Calculated properties

Q: What does r2SCAN+rVV10 give for La3AlVSe7 (P63, hexagonal)?
A: The rms displacement at 298 K (Se, c) is 0.097 Å and the rms displacement at 298 K (Se, perpendicular to c) is 0.096 Å.

Q: What does DFT (r2SCAN) give for Ca5VN5 (Pbcm, orthorhombic)?
A: The rms displacement at 298 K (N, a) is 0.084 Å, the rms displacement at 298 K (N, b) is 0.090 Å and the rms displacement at 298 K (N, c) is 0.089 Å.

Task: estimate the r2SCAN+rVV10 result for CaSc2Se4 (P2/m, monoclinic).
Answer: rms displacement at 298 K (Se, a) 0.088 Å, rms displacement at 298 K (Se, b) 0.087 Å and rms displacement at 298 K (Se, c) 0.091 Å

Q: What does DFT (r2SCAN) give for MgMnVS4 (Imm2, orthorhombic)?
A: The rms displacement at 298 K (V, a) is 0.087 Å, the rms displacement at 298 K (V, b) is 0.091 Å, the rms displacement at 298 K (V, c) is 0.093 Å, the rms displacement at 298 K (S, a) is 0.095 Å, the rms displacement at 298 K (S, b) is 0.098 Å and the rms displacement at 298 K (S, c) is 0.103 Å.

Q: What does DFT (r2SCAN) give for Y4N2S3 (C2/m, monoclinic)?
A: The rms displacement at 298 K (Y, a) is 0.074 Å, the rms displacement at 298 K (Y, b) is 0.069 Å, the rms displacement at 298 K (Y, c) is 0.073 Å, the rms displacement at 298 K (N, a) is 0.085 Å, the rms displacement at 298 K (N, b) is 0.075 Å and the rms displacement at 298 K (N, c) is 0.081 Å.

Task: estimate the DFT (r2SCAN) result for Ca2MgSe3 (Immm, orthorhombic).
Answer: rms displacement at 298 K (Ca, a) 0.095 Å, rms displacement at 298 K (Ca, b) 0.095 Å, rms displacement at 298 K (Ca, c) 0.097 Å, rms displacement at 298 K (Mg, a) 0.112 Å, rms displacement at 298 K (Mg, b) 0.179 Å and rms displacement at 298 K (Mg, c) 0.110 Å

Task: estimate the DFT (r2SCAN) result for NaLa(CO3)2 (Pmc21, orthorhombic).
Answer: rms displacement at 298 K (Na, a) 0.106 Å, rms displacement at 298 K (Na, b) 0.141 Å, rms displacement at 298 K (Na, c) 0.119 Å, rms displacement at 298 K (La, a) 0.077 Å, rms displacement at 298 K (La, b) 0.074 Å and rms displacement at 298 K (La, c) 0.077 Å

Task: estimate the r2SCAN+U result for brownmillerite Ca2FeGaO5.
Answer: rms displacement at 298 K (Ca, a) 0.099 Å, rms displacement at 298 K (Ca, b) 0.077 Å, rms displacement at 298 K (Ca, c) 0.083 Å, rms displacement at 298 K (Fe, a) 0.061 Å, rms displacement at 298 K (Fe, b) 0.091 Å and rms displacement at 298 K (Fe, c) 0.060 Å